DFT results

At the r2SCAN ΔSCF on r2SCAN+rVV10 geometries level, a surface Ir atom (bonded to 9 Ir, and to N of the adsorbate; 1.1 Å below the adsorbate-free surface's top heavy atom) beside intact adsorbed SiH3(NMe2) on (2×2)-O_fcc/Ir(111) at θ_O = 0.25 (0.98 nm⁻² coverage) (remark: its lab check passed, but had no case like this; at best metastable, as a reacted form is lower) shows a core-level Ir 4f7/2 binding energy (from the Fermi level, calibrated to one measured line) of 60.39 eV, a core-level Ir 4f7/2 binding-energy shift (relative to the substrate's own line) of -0.41 eV, an initial-state part of the Ir 4f7/2 shift (relative to the substrate's own line) of -0.50 eV and a final-state (screening) part of the Ir 4f7/2 shift (relative to the substrate's own line) of 0.09 eV.